First-principles data

Crystal, Symmetry, Functional, Hole complexity factor (G0W0), Minimum directional hole effective mass (G₀W₀) [m0], Maximum directional hole effective mass (G₀W₀) [m0], Assured p-type complexity factor calculated with G0W0, Assured DOS mass md* for holes from G₀W₀ [m0]
Al2GeO5, Pnnm, G0W0 from r²SCAN, 1.4, 1.86, 10.47, 1.4, 3.14
2H-silicon carbide, -, G0W0 from r²SCAN, 1.7, 1.13, 1.32, 1.7, 1.69